Computed values

When the near-interface C_Si centre for SiO2 on the polar faces of 4H-SiC, interface model 3 (1.7 Å into the amorphous SiO2 from interface 1, the Si face, (0001), of 4H-SiC against SiO2, at a site bonded to 4 O) is calculated with r²SCAN (remark: one site in one model; a metastable level in HSE06; the same calculation in HSE06 missed its lab check), the transition level above valence band of 4H-SiC (-1/-2) is 1.76 eV.